RPBE on r²SCAN geometries gives V on Ni's site in NiSi (Pnma) (remark: not checked against measurements) a solution energy (against bulk V and bulk Ni) of 1.09 eV.
PBEsol ΔSCF on HSE06 geometries predicts that a Si atom (bonded to 1 F at 1.60 Å and 3 Si at 2.32 to 2.34 Å; bonded to the added F; 1.1 Å into the Si from the interface) at a Si dangling bond (backed by three Si, a model of the Pb1 centre) with added F (charge 0; 0.4 Å into the Si from the interface) in a stack of Si<sub>4</sub>O<sub>5</sub>N<sub>2</sub>/Si(001) (remark: atoms' shifts narrowly missed their lab check; one small model of the interface; the frozen core made Si's shifts 12% too large in test molecules) has a core-level Si 2p binding-energy shift (relative to the mean line inside the Si without the defect) of 0.86 eV, an initial-state part of the Si 2p shift (relative to the mean line inside the Si without the defect) of 0.40 eV and a final-state (screening) part of the Si 2p shift (relative to the mean line inside the Si without the defect) of 0.46 eV.
PBEsol gives the band of the C-C stretch of CH bonded to two C and Co (the lower in wavenumber of 2 such; one mode per cell) at the reacting site after the step CoCp(CO)2 → Co(C5H5)(CO)* + CO* on bare (111)-oriented Rh (in-plane cell area of 1.0 nm²) (remark: the product may have lower forms) a mean length of the stretching bonds of 1.429 Å.
HSE06 ΔSCF on r²SCAN geometries predicts that a Zn atom (neighbours O at 1.96, 1.97, 2.01 and 2.02 Å; nearest metal Zn at 2.75 Å; 2.35 Å from the defect) at interstitial H (charge +1; as a hydroxyl; nearest metals Zn at 2.3 Å, In at 2.6 Å, In at 2.7 Å, In at 2.7 Å and In at 2.8 Å) in a-InZnO (In:Zn = 2:1) (remark: not checked against measurements; a learned potential made the glass; the structure isn't a minimum in HSE06; without the cell's charged background, about 0.2 eV higher per unit of positive charge) has a core-level Zn 2p binding-energy shift (relative to its element's mean in the defect-free film) of 0.42 eV.
HSE06 predicts that the titanium–carbon complex (Ti<sub>Hf</sub>–C<sub>O</sub>) in o-HfO<sub>2</sub> (Pca2<sub>1</sub>) (net charge -1, electron spin 1/2, host O site with 3 bonds to Hf averaging 2.10 Å, symmetry close to C1) (remark: this charge is never the stable one; the electron may be partly the host's own) has a net spin on all the C atoms of 0.68 electrons, a net spin on all the Hf atoms of 0.03 electrons, a net spin on all the O atoms of 0.20 electrons and a net spin on all the Ti atoms of 0.10 electrons.
rev-vdW-DF2 gives the decomposition of SiH<sub>2</sub>Cl<sub>2</sub>* to SiHCl<sub>2</sub>* + H* over silicon-terminated TaSi<sub>2</sub>(10-12) with preadsorbed iodine (6.5 atoms/nm²) (in-plane cell area 1.53 nm²) (remark: this method missed its lab check on clean surfaces' barriers; the surface itself rearranges; an adsorbed state may be short-lived; it may split as it lands; the barrier may be too high, as the path starts above the reactants' lowest state; the layer rearranges into a higher form than its reference, and a lower one may exist; the search may have missed a lower arrangement of the layer) an activation barrier from the adsorbed reactant of 2.68 eV.
HSE06 gives the silicon–fluorine complex (Si<sub>La</sub>–F<sub>O</sub>) in hexagonal La<sub>2</sub>O<sub>3</sub> (P-3m1) (charge +1, spin 1/2, on the O site with 6 La at a mean 2.73 Å, about C1 symmetry, nucleus: La with 7 O at 2.40 to 2.86 Å, 3.8 Å from the atom with the most spin) (remark: this charge is never the stable one; the cell is far too small for this state) a net spin on the atom (in its Voronoi cell) of 0.126 electrons, a net s spin on the atom (in its PAW sphere) of 0.001 electrons, a net p spin on the atom (in its PAW sphere) of 0.006 electrons, a net d spin on the atom (in its PAW sphere) of 0.047 electrons and a net f spin on the atom (in its PAW sphere) of 0.010 electrons.
RPBE//rev-vdW-DF2 gives the surface reaction N<sub>2</sub>H<sub>4</sub>(ad) → NH<sub>2</sub>NH(ad) + H(ad) on ethylbenzene-modified Mo(321) (1.2 molecules nm⁻²) (1.67 nm² cell, PhEt: ethylbenzene) (remark: not checked against measurements) a reaction energy (each species adsorbed separately) of -1.10 eV.
r²SCAN ΔSCF on r²SCAN+rVV10 geometries gives an N atom (in C4H10N; bonded to 2 C, and to Si of the surface) of reacted Ta(NtBu)(NEt2)3 (split into C12H29N3Ta (on Si) and C4H10N (on Si)) on bare Si(100) in the p(2×2) buckled-dimer reconstruction (at a coverage of 0.42/nm²) (remark: its lab check passed, but had no case like this; other products may be lower) a core-level N 1s binding energy (from the vacuum level of the adsorbate-free surface, calibrated to one measured line) of 402.72 eV.
transition-state theory on HSE06-D3(BJ)//r²SCAN+rVV10 predicts that the reaction N-H* + TiCl4 → N-TiCl3* + HCl (first ligand exchange) on NH<sub>2</sub>/H-terminated GaN(10-10) (one NH<sub>2</sub> per surface Ga, one H per surface N) (in-plane supercell area of 0.99 nm²) (remark: r2SCAN+rVV10 missed its lab check on barriers; a higher saddle may lie on the way; the products lie above the transition state; this method's largest rise lies between other states) has a log10 of the rate constant of crossing the barrier in s⁻¹ (from the adsorbed state, 100 °C) of 0.6, a log10 of the rate constant of crossing the barrier in s⁻¹ (from the adsorbed state, 200 °C) of 3.0, a log10 of the rate constant of crossing the barrier in s⁻¹ (from the adsorbed state, 300 °C) of 4.6 and a log10 of the rate constant of crossing the barrier in s⁻¹ (from the adsorbed state, 400 °C) of 5.7.
r2SCAN gives an O atom (bonded to 3 In and 1 Zn; 2.54 Å from the defect) at interstitial H (charge -1; as H on metal; nearest metals Zn at 1.7 Å, Zn at 1.9 Å, In at 2.3 Å, Zn at 2.5 Å and Zn at 3.1 Å) in amorphous In-Ga-Zn oxide (In:Ga:Zn = 5:1:6) (remark: not checked against measurements; a learned potential made the glass; usually not the lowest form at this charge; includes a lasting rearrangement of the glass; without the cell's charged background, about 0.2 eV higher per unit of positive charge; with the core hole its sign may differ) an initial-state O 1s binding-energy shift (relative to its element's mean in the defect-free film) of 0.04 eV and an initial-state O 1s binding-energy shift (relative to the same atom without the defect) of 0.41 eV.
RPBE on r²SCAN geometries gives bismuth on the ruthenium site in Ru<sub>2</sub>Al<sub>3</sub> (I4/mmm) (remark: not checked against measurements) a solution energy (against bulk Bi and bulk Ru) of 4.25 eV.
ωB97M-V/C-PCM//B3LYP-D4 gives the aqueous cleavage of the Si-Si bond of Si(OH)3-SiH2PH2 (a cluster model of phosphorus-doped silicon) by water (3 further explicit waters, in pure water, associative path) (remark: this method missed its lab check) a Gibbs energy barrier at 25 °C (largest rise from the reactants or any minimum reached first) of 99.9 kJ/mol and a log10 of the Eyring rate per bond in s⁻¹ (25 °C, in pure water) of -4.7.
r²SCAN with a full core hole predicts that the mean spectrum of 8 random O atoms in a-GaZnO (Ga:Zn = 1:5) (pristine structure from quench run 3, 1 eV line broadening, absolute energy scale set by the measured peak of ZnO) (remark: such values missed their lab check; a learned potential made the glass) has an onset of the O K-edge absorption (where the cross-section reaches 0.25 Mb) of 532.30 eV, a centroid of the O K-edge absorption (over 528 to 548 eV) of 538.66 eV and a peak energy of the O K-edge absorption (the only peak) of 534.6 eV.
r2SCAN predicts that an O atom (bonded to 1 In and 2 Ga; to 2 Ga without the defect; 3.09 Å from the defect) at interstitial H (charge -1; as a hydroxyl; nearest metals Ga at 2.4 Å, In at 2.6 Å, Ga at 2.6 Å, Ga at 2.9 Å and In at 3.2 Å) in a-InGaO (In:Ga = 1:5) (remark: not checked against measurements; a learned potential made the glass; metals trap two of the electrons, and in HSE06 such forms are almost never as stable as charge +1; includes a lasting rearrangement of the glass; without the cell's charged background, about 0.2 eV higher per unit of positive charge; with the core hole its sign may differ) has an initial-state O 1s binding-energy shift (relative to its element's mean in the defect-free film) of -0.22 eV and an initial-state O 1s binding-energy shift (relative to the same atom without the defect) of 1.07 eV.
rev-vdW-DF2 predicts that the reaction MoF6(g) + 3/2 N2H4(g) → MoN(s) + N2(g) + 6 HF(g) (remark: this method missed its lab check, putting depositions too far uphill) has an electronic reaction energy of -0.02 eV, a reaction free energy with each gas at 1 bar (200 °C) of -3.30 eV, a reaction free energy with each gas at 1 bar (300 °C) of -3.91 eV and a reaction free energy with each gas at 1 bar (400 °C) of -4.52 eV.
r²SCAN+rVV10 gives indium-doped HfO<sub>2</sub> in the polar Pca2_1 phase, In on 6.25% of cation sites with compensating V_O on 1.56% of O sites (ε = -2% (biaxial), (001) film, Hf<sub>30</sub>In<sub>2</sub>O<sub>63</sub> SQS supercell, uniform P reversal, oxygen moving across the cation planes via a Pbcm structure) a mean travel of the anions relative to the cations of 0.700 Å and an effective charge of an anion over its travel of -1.99 e.
LAK ΔSCF on r²SCAN geometries predicts that the metal atom (of those within 4 Å) whose 1s level changes most at interstitial H (charge +1) in a-InGaO (In:Ga = 3:1) (remark: not checked against measurements; a learned potential made the glass; without the cell's charged background, about 0.2 eV higher per unit of positive charge; some sites aren't minima in HSE06; some sites include a lasting rearrangement of the glass) has a core-level Ga 2p binding-energy shift (relative to its element's mean in the defect-free film, mean over 8 sites where that is Ga) of 0.25 eV, a core-level Ga 2p binding-energy shift (relative to its element's mean in the defect-free film, lowest of 8 sites where that is Ga) of 0.00 eV, a core-level Ga 2p binding-energy shift (relative to its element's mean in the defect-free film, highest of 8 sites where that is Ga) of 0.71 eV, a core-level Ga 2p binding-energy shift (relative to its element's mean in the defect-free film, mean over the 4 sites where it's bonded to 4 O) of 0.30 eV and a core-level Ga 2p binding-energy shift (relative to its element's mean in the defect-free film, mean over the 3 sites where it's bonded to 5 O) of 0.20 eV.
HSE06 predicts that the carbon–carbon complex (C<sub>Si</sub>–C<sub>Si</sub>) in beta-Si<sub>3</sub>N<sub>4</sub> (P6<sub>3</sub>/m) (μ<sub>tot</sub>(q = 0) = 0 μB, μ<sub>tot</sub>(q = -1) = 1 μB, q = 0 in a metastable atomic configuration) (remark: one charge is never the lowest (negative U); the pair isn't bound at some charges; such energies were too low in their lab check) has a vertical emission energy if radiative (electron capture at charge 0) of 1.98 eV, a vertical photoionization energy (electron release from charge -1) of 3.75 eV, a vertical emission energy if radiative (hole capture at charge -1) of 2.02 eV and a vertical photoionization energy (hole release from charge 0) of 3.79 eV.
harmonic transition-state theory on RPBE//rev-vdW-DF2 gives (CH₃)₂NNH₂(ads) → CH₃N(CH₂)NH₂(ads) + H(ads) on Me-amd-precovered (2.5 nm⁻²) Ir(111) (1.61 nm² cell, Me-amd: N,N'-dimethylacetamidinate) (remark: may be too fast, as any rise to the separated fragments isn't counted; the reactant is unbound in this method, so this means little) a log10 of the forward rate constant in s⁻¹ (200 °C) of 3.5, a log10 of the forward rate constant in s⁻¹ (300 °C) of 5.1 and a log10 of the forward rate constant in s⁻¹ (400 °C) of 6.3.
r²SCAN+rVV10 predicts that layered hexagonal AlN alloyed with Be and Ge (4.17% and 4.17% of the cation sublattice, respectively), flat layers imposed (stress-free, Al<sub>44</sub>Be<sub>2</sub>Ge<sub>2</sub>N<sub>48</sub> SQS supercell, one configuration) has an effective coordination number of Al of 4.6, a mean bond length of Al of 1.940 Å, an effective coordination number of Be of 3.7, a mean bond length of Be of 1.848 Å, an effective coordination number of Ge of 4.5 and a mean bond length of Ge of 1.909 Å.
r²SCAN+rVV10 predicts that a rearranged form of fluorinated α-Al2O3(1-102), with terminal F and bridging F, after adsorbing 1.6 HF per nm² (surface area of 1.22 nm² per cell) (remark: a rebuilt layer, which a real surface needn't reach) has a mean Bader charge before the modification (lifted surface Al bonded to 1 F of the added atoms) of 2.62 e, a mean Bader charge after the modification (lifted surface Al bonded to 1 F of the added atoms) of 2.62 e, a mean length of the intact back bonds to F before the modification (lifted surface Al bonded to 1 F of the added atoms) of 1.801 Å and a mean length of the intact back bonds to F after the modification (lifted surface Al bonded to 1 F of the added atoms) of 1.741 Å.
HSE06 on r²SCAN geometries gives an O atom (bonded to 2 Ga and 1 Zn; 3.26 Å from the defect) at an O vacancy with one H 3.4 Å away (charge +1; as H on metal; the missing O was bonded to 2 Ga and 1 Zn; the metals nearest to the vacant site are Ga at 1.7 Å, Ga at 2.0 Å, Zn at 2.1 Å, Ga at 3.3 Å and Zn at 3.4 Å) in a-GaZnO (Ga:Zn = 2:1) (remark: such values missed their lab check; a learned potential made the glass) a quadrupole coupling C_Q of ¹⁷O of 6.17 MHz.
DD-PBE0 predicts that N on O's site in amorphous Ga-Zn oxide (Ga:Zn = 1:1) (at an O site originally bonded to Ga at 1.85 Å, Ga at 1.86 Å, Ga at 1.87 Å, Fermi level at the conduction band minimum, against ½N2 and ½O2) (remark: a learned potential made the glass; not checked against measurements, and a related check on crystals missed; a single hole may be bound too weakly; one site in one model) has a formation energy (charge 0) of 4.81 eV.
r²SCAN (VASP) predicts that substitutional O on the P site at the (111) intrinsic stacking fault in AlP (F-43m) (+1 charge state, referenced to the corresponding bulk site on the energetically favored side of the polar fault) (remark: not checked against measurements; uncertain by about 0.005 eV from the potential step across the fault) has a site energy (0.4 Å from the fault's middle towards the anion face, in hexagonal stacking) of 0.008 eV, a site energy (2.8 Å from the fault's middle towards the cation face, in hexagonal stacking) of -0.033 eV, a site energy (3.6 Å from the fault's middle towards the anion face, in cubic stacking) of 0.082 eV, a site energy (5.9 Å from the fault's middle towards the cation face, in cubic stacking) of -0.015 eV and a site energy (9.9 Å from the fault's middle towards the anion face, in cubic stacking) of 0.069 eV.
HSE06 on r²SCAN geometries predicts that an In atom (bonded to 6 O; 3.37 Å from the defect) at an O vacancy with one H 2.0 Å away (charge -1; as H on metal; the missing O was bonded to 3 In and 1 Ga; the metals nearest to the vacant site are Ga at 1.8 Å, In at 1.8 Å, In at 2.2 Å, In at 2.4 Å and Ga at 3.8 Å) in amorphous indium gallium zinc oxide with an atomic ratio of In:Ga:Zn = 3:2:1 (remark: such values missed their lab check, which had only other elements; a learned potential made the glass; it may ionize in a larger cell; metals trap two of the electrons, and in HSE06 such forms are almost never as stable as charge +1; the sign means little, as η is near 1) has a quadrupole coupling C_Q of ¹¹⁵In of -143 MHz.
optB88-vdW//rev-vdW-DF2 gives NH3 adsorbed on Ru(10-15) precovered with 1.8 acac per nm² (1.69 nm² cell, acac: acetylacetonate) (remark: the same calculation in rev-vdW-DF2 missed its lab check on clean surfaces; the clean surface's cell may differ in width) a change in adsorption energy from the clean surface (positive if weaker) of -0.26 eV.
rev-vdW-DF2 predicts that a parallel bilayer of GaSe-type AlSe on HfSe2 sliding from AbC AbbA to AbC BccB stacking (atomic planes listed from the bottom, A/B/C for anions, layers strained to share one in-plane unit cell) (remark: not checked against measurements; sensitive to the choice of valence shells) has an interlayer binding energy (in AbC AbbA stacking) of 18.21 meV/Å², a sliding barrier (out of AbC AbbA stacking) of 23.66 meV per unit cell, a sliding barrier per area (out of AbC AbbA stacking) of 1.948 meV/Å², a sliding barrier (out of AbC BccB stacking) of 6.59 meV per unit cell and a peak interlayer shear stress (out of AbC AbbA stacking) of 394 MPa.
HSE06 predicts that an O vacancy near the interface of amorphous Al<sub>2</sub>O<sub>3</sub> on the (001) surface of bixbyite In<sub>2</sub>O<sub>3</sub> (bixbyite In<sub>2</sub>O<sub>3</sub>, 4.8 Å from interface 2, In CN = 4) (remark: one site in one model; not converged with the cell's size; this method missed its lab check) has a vertical level above valence band of bixbyite In2O3 (charge +2 to +1) of 2.99 eV, a relaxation energy after the vertical transition (charge +2 to +1) of 0.55 eV, a vertical level above valence band of bixbyite In2O3 (charge +1 to +2) of 1.56 eV, a relaxation energy after the vertical transition (charge +1 to +2) of 0.88 eV and a mass-weighted displacement ΔQ between the charge states (+2/+1) of 3.6 amu^½ Å.
r²SCAN on HSE06 geometries gives the oxygen–oxygen complex (O<sub>C</sub>–O<sub>C</sub>) in cubic diamond (C) (charge -1, spin 1/2, about Cs symmetry, nucleus: O with 2 C at 1.38 Å, part of the defect, 2.04 Å from the atom with the most spin) (remark: in a test radical the isotropic part was over 25% off the all-electron value) an isotropic ¹⁷O hyperfine coupling a of -153 MHz and an axial ¹⁷O hyperfine coupling b (A∥ = a + 2b) of -15.4 MHz.
r²SCAN+rVV10 gives the reaction Si-Si + H2S → Si-SH + H-Si of one molecule with one Si-Si bond in hydrogenated amorphous silicon, with 10% H (modelled as H12Si108) (at one 2.45 Å bond picked for a low product, with the attacked Si bonded to 1 H and 3 Si, and the leaving Si to 4 Si at angles of 109°, 119° and 122° to the bond) (remark: a learned potential made the glass; some cells of the glass have a lower form; includes a settling of the glass itself) a zero-point correction to the reaction energy (from the free gas and the empty glass) of 0.06 eV.
LAK on r²SCAN geometries predicts that cubic BN (F-43m) with O on 1.56% of the N sites (1.3×10²¹ cm⁻³) (periodic array of neutral dopants, at the undoped r2SCAN lattice, no spin-orbit coupling) (remark: the same calculation in HSE06 missed its lab check) has a calculated change in the band gap (undoped host with as many electrons in jellium) of -0.022 eV, an optical effective mass (undoped host with as many electrons in jellium) of 0.425 m_e and a unscreened plasma energy (undoped host with as many electrons in jellium) of 2.08 eV.